Within r²SCAN+D3(BJ), As substituting for Se (next to 3 Hf) in Hf2PtS4Se2 [P3m1, No. 156] (25% As) is found to have a computed gap between filled and empty levels of 0.000 eV.
Within HISS, Bi substituting for S (site 2 of 3) in SnGeS3 [P2_1/c, No. 14] (1 in 24) is found to have a computed gap between filled and empty levels of 1.171 eV, a net spin moment of the cell of 1 μB and a largest spin moment on one atom of 0.242 μB.
Within hybrid DFT (HSE06), Ir substituting for Si in reidite (zirconium silicate) (25% Ir) is found to have a computed gap between filled and empty levels of 1.756 eV, a net spin moment of the cell of 1 μB and a largest spin moment on one atom of 0.696 μB.
Within hybrid DFT (HSE06), Sb substituting for As in CuCo2As2O8 [P-1, No. 2] (1 in 8) is found to have a computed gap between filled and empty levels of 2.666 eV, a net spin moment of the cell of 28 μB and a largest spin moment on one atom of 2.670 μB.
Within WC, Te substituting for Sb in Ga6As5Sb [P3m1] (1 in 4) is found to have a computed gap between filled and empty levels of 0.000 eV.
As substituting for Zn in chalcopyrite zinc tin phosphide [I-42d, No. 122] (1 in 8) was studied in hybrid DFT (HSE06), where its computed gap between filled and empty levels equals 0.000 eV.
bismuth oxytelluride [I4/mmm, No. 139] was studied in rev-vdW-DF2, where its computed gap between filled and empty levels equals 0.000 eV.
Within DFT-PBEsol, a neutral O vacancy in SrNiTeO6 [P312, No. 149] (27-atom cell) is found to have a computed gap between filled and empty levels of 0.302 eV.
Within DFT-PBEsol, a neutral Ga vacancy (site 3 of 3) in Ga5As4Sb [I-4m2] (30-atom cell) is found to have a computed gap between filled and empty levels of 0.000 eV.
Within DD-r²SCANH, a neutral O vacancy in scheelite-type yttrium orthovanadate (24-atom cell) is found to have a computed gap between filled and empty levels of 2.768 eV, a net spin moment of the cell of 2 μB and a largest spin moment on one atom of 1.326 μB.
Within DD-RSH-CAM, Zn substituting for Al (next to 4 P) in InAl3P3Sb [R3m, No. 160] (1 in 12) is found to have a computed gap between filled and empty levels of 0.000 eV.
A neutral Si vacancy (site 2 of 9) in Sn2Ge5Si9 [P1, No. 1] (32-atom cell) was studied in hybrid DFT (HSE06), where its computed gap between filled and empty levels equals 0.000 eV.
Within r²SCAN+D3(BJ)-ATM, Mg6VZnO8 (magnesium vanadium zinc oxide) [P4/mmm, No. 123] is found to have a computed gap between filled and empty levels of 0.446 eV.
Within hybrid DFT (HSE06), a neutral Se vacancy (site 1 of 3) in Hg7Se3Te4 [Cm, No. 8] (42-atom cell) is found to have a computed gap between filled and empty levels of 0.084 eV.
Sn substituting for Ga (site 3 of 7) in InGa7Te3Se5 [P3m1, No. 156] (1 in 21) was studied in rVV10, where its computed gap between filled and empty levels equals 0.000 eV.
Sr substituting for Cd in stannite Cu2CdSnTe4 (1 in 4) was studied in DFT-PBEsol, where its computed gap between filled and empty levels equals 0.000 eV.
Sn substituting for Cu in stannite Cu2ZnGeSe4 [I-42m] (1 in 8) was studied in DFT (LDA), where its computed gap between filled and empty levels equals 0.000 eV.
Zn substituting for Tl (site 1 of 2) in RbScTl2Cl6 (rubidium scandium thallium chloride) [R3, No. 146] (25% Zn) was studied in DD-r²SCANH, where its computed gap between filled and empty levels equals 2.422 eV, its net spin moment of the cell equals 1 μB and its largest spin moment on one atom equals 0.356 μB.
When CdAs2 (I4122) is measured, the band gap is 1.0 eV (tetragonal). cadmium diarsenide [I4_122, No. 98] was studied in DFT (LDA), where its computed gap between filled and empty levels equals 0.087 eV and its computed widest gap near the Fermi level equals 0.254 eV.
Within DFT (r2SCAN), As substituting for Sn (next to 1 Ge and 3 Si) in Si8Ge3Sn5 [P1, No. 1] (1 in 10) is found to have a computed gap between filled and empty levels of 0.000 eV.
Ti substituting for Ga in GaS [R-3m] (7.14% Ti) was studied in HSE06+D3(BJ), where its computed gap between filled and empty levels equals 1.899 eV, its net spin moment of the cell equals 1 μB and its largest spin moment on one atom equals 0.870 μB.
Ra2Si (radium silicide) [Fm-3m, No. 225] was studied in hybrid DFT (HSE06), where its computed gap between filled and empty levels equals 0.158 eV.
A neutral O vacancy (4-fold site) in BiFeAl2O6 [R3] (40-atom cell) was studied in DD-RSH-CAM (remark: not the ground state), where its computed gap between filled and empty levels equals 1.963 eV, its net spin moment of the cell equals 18 μB and its largest spin moment on one atom equals 4.382 μB.
Within hybrid DFT (HSE06), Al substituting for Hg (site 1 of 2) in Hg2SnGeAs4 [I-4] (1 in 8) is found to have a computed gap between filled and empty levels of 0.000 eV.